Calculated properties

We ran r2SCAN+rVV10 on AlBN₂(112̄0) (P3m1) (5.7 Å film) and found that its electron affinity is 2.6 eV.

When the (010) surface of ScGa2Al3N6 (C2/m) (13.4 Å film) is calculated with RPBE, the electron affinity is 4.2 eV.

We ran PBE on ordered In₀.₅Ga₀.₅P₀.₅As₀.₅(010) (Cm) (10.3 Å film) and found that its electron affinity is 4.0 eV.

When the (100) surface of MgBi2O6 (P42/mnm) (9.7 Å film) is calculated with r2SCAN0, the electron affinity is 6.8 eV.

When the (11-20) surface of Hg2Zn3S5 (R3m) (5.9 Å film) is calculated with PBEsol, the electron affinity is 4.3 eV.

When a (100) slab of strontium copper oxide SrCu₂O₃ (Pmmn) (8.0 Å film) is calculated with r2SCAN+D4, the electron affinity is 4.2 eV.

We ran r2SCAN+rVV10 on a 2D sheet of GeSb₂SeTe₃ (R3m) (2 layers) (remark: doubtful) and found that its electron affinity is 5.2 eV.

Experiment gives PbTe (cubic, Fm-3m) an electron affinity of 4.6 eV (298 K). When rocksalt PbTe(110) (11.4 Å film) is calculated with HSE06@PBE, the electron affinity is 4.1 eV.